We ran HSE06-D3(BJ)//r²SCAN+rVV10 on the reaction [C2H3O2]* + MoO2Cl2 → Cl* + [C2H3O2]MoO2Cl* at a full inhibitor layer of acetic acid (bound by AcOH + OH* → C2H3O2* + H2O; 5.4 per nm²), less one molecule per cell, on amorphous Al₂O₃ with 7.2 OH per 100 Å² of surface (1.11 nm² cell) (remark: not checked against measurements; one patch of a glass that a learned potential made; the reference layer relaxed to a lower form; the slab has a lower form) and found that its transition-state energy referenced to the reactants at infinite separation is 0.23 eV, its ETS − EIS, with the adsorbed state as initial state (IS) is 1.45 eV and its reaction energy before product desorption, relative to the separated reactants is -0.24 eV.